DFT results

When ruthenium diffusing interstitially in MoS2 [P63/mmc] (bulk 2H, charge state 0) is calculated with HSE06 hybrid DFT (remark: At the highest saddle the closed shell isn't the lowest electronic state; If the spin changes on the way, to 2 unpaired electrons, the barrier in r2SCAN could be as low as 0.87 eV; If the spin changes on the way, to 2 unpaired electrons, the barrier in HSE06 could be as low as 0.78 eV), the migration barrier (within the (0 0 1) plane) is 1.23 eV.
We ran RPA+ on HSE06's orbitals on lithium diffusing interstitially in GaN (charge state +1) (remark: this method missed its lab check) and found that its migration barrier (along [0 0 1]) is 1.20 eV.
We ran HSE06 hybrid DFT on a complex of a gallium-for-zirconium substitution and a nitrogen-for-oxygen substitution in monoclinic ZrO2 [P21/c] and found that its metastable transition level above valence band (+2/+1) is 2.74 eV, its metastable transition level below conduction band (+2/+1) is 2.46 eV, its metastable transition level above valence band (+1/0) is 2.17 eV, its metastable transition level below conduction band (+1/0) is 3.04 eV, its metastable transition level above valence band (0/-1) is 2.60 eV and its metastable transition level below conduction band (0/-1) is 2.61 eV.
When interstitial C in WO3 [P21/c] is calculated with HSE06 hybrid DFT, the transition level above valence band (+4/+3) is 2.44 eV and the transition level below conduction band (+4/+3) is 0.64 eV.
We ran r2SCAN+rVV10 with HSE06 band edges on O vacancy in Bi2O2Se [C2/c] (in the growth that favours it most) (remark: further charges may be stable) and found that its formation energy with Fermi level at valence band top (charge +2) is -1.90 eV and its formation energy with Fermi level at valence band top (charge 0) is 0.87 eV.
When an arsenic-for-oxygen substitution in low quartz (SiO2) is calculated with HSE06 hybrid DFT (remark: further charges may be stable), the emission width at 300 K (hole capture at charge -1) is 0.73 eV.
When the (110) surface of Ca3N2 [Ia-3] (ending in N over 3 Ca, from the bulk band edges) is calculated with r2SCAN meta-GGA, the ionization energy is 3.2 eV.
When a tellurium antisite on the sulfur site in AgInTeS [Cc] (in the growth that favours it most) is calculated with r2SCAN+rVV10 with HSE06 band edges, the formation energy with Fermi level in mid gap is 0.00 eV.